Crystal & Symmetry & System & Functional & Remark & Result \\
\hline
Cd2Zn3Te5 & I-4m2 & - & Stillinger-Weber (force field) & - & lowest zone-centre optic mode frequency (negative when imaginary) 37.93 cm-1 \\
Tl₂LiAlH₆ & Fm3̄m & - & DFT (PBEsol) & - & lowest zone-centre optic mode frequency (negative when imaginary) 49.65 cm-1; average high-frequency dielectric constant 7.919; strong-absorption onset (α = 10 μm⁻¹) 2.861 eV; R(589 nm) 29.00 %; refractive index at 589 nm 3.332; extinction coefficient at 589 nm 0.070 \\
PbGd₂NiO₅ & Immm & - & PET-OMat-S (machine-learned potential) & - & lowest zone-centre optic mode frequency (negative when imaginary) -120.7 cm-1 \\
LaPbBi₂ & P4/mmm & - & PET-OMat-S (machine-learned potential) & - & lowest zone-centre optic mode frequency (negative when imaginary) 61.16 cm-1 \\
CuAgSi₄As₆ & Cm & - & SevenNet-0 (machine-learned potential) & - & lowest zone-centre optic mode frequency (negative when imaginary) 47.09 cm-1 \\
C7H6N4S & P-1 & at 1 GPa & rVV10 & - & lowest zone-centre optic mode frequency (negative when imaginary) 60.07 cm-1 \\
TiCo2IrSi5 & P3m1 & - & PET-OMat-S (machine-learned potential) & - & lowest zone-centre optic mode frequency (negative when imaginary) 81.59 cm-1 \\
CoAgNi₄Al₈ & P2/m & - & MACE-MPA-0 (machine-learned potential) & - & lowest zone-centre optic mode frequency (negative when imaginary) 109.5 cm-1 \\
In₂AlP₃ & Imm2 & at the lattice parameters of In₂AlAs₃ & AM05 & - & lowest zone-centre optic mode frequency (negative when imaginary) 72.99 cm-1 \\
Mn₅FeCo₄ & P4/mmm & - & SevenNet-l3i5 (machine-learned potential) & - & lowest zone-centre optic mode frequency (negative when imaginary) 95.61 cm-1 \\
MgCrGaO₄ & Imma & - & MACE-MPA-0 (machine-learned potential) & not the ground state & lowest zone-centre optic mode frequency (negative when imaginary) 186.2 cm-1 \\
CsKSe & P4/nmm & - & DFT (PBEsol) & - & lowest zone-centre optic mode frequency (negative when imaginary) 39.48 cm-1; average high-frequency dielectric constant 3.917; strong-absorption onset (α = 10 μm⁻¹) 3.125 eV; R(589 nm) 16.03 %; refractive index at 589 nm 2.336; extinction coefficient at 589 nm 0.006 \\